palladium tin antimonide (Pd2Sn8Sb) (space group P1, no. 1) by r2SCAN meta-GGA => mean atoms-in-molecules (AIM) basin volume for Pd 20.8 Å3, mean atoms-in-molecules (AIM) basin volume for Sn 26.6 Å3, mean atoms-in-molecules (AIM) basin volume for Sb 32.8 Å3
barium magnesium cobalt fluoride (BaMgCo2F8) (space group P-1, no. 2) by r2SCAN+U => mean atoms-in-molecules (AIM) basin volume for Ba 25.0 Å3, mean atoms-in-molecules (AIM) basin volume for Mg 4.7 Å3, mean atoms-in-molecules (AIM) basin volume for Co 11.2 Å3, mean atoms-in-molecules (AIM) basin volume for F 14.6 Å3
francium cadmium chloride (FrCdCl3) (space group Pm-3m, no. 221) by r2SCAN+rVV10 => mean atoms-in-molecules (AIM) basin volume for Fr 39.8 Å3, mean atoms-in-molecules (AIM) basin volume for Cd 15.5 Å3, mean atoms-in-molecules (AIM) basin volume for Cl 29.6 Å3
magnesium vanadium oxide (Mg4VO5) (space group I4/m, no. 87) by r2SCAN+U => mean atoms-in-molecules (AIM) basin volume for Mg 4.5 Å3, mean atoms-in-molecules (AIM) basin volume for V 9.4 Å3, mean atoms-in-molecules (AIM) basin volume for O 13.5 Å3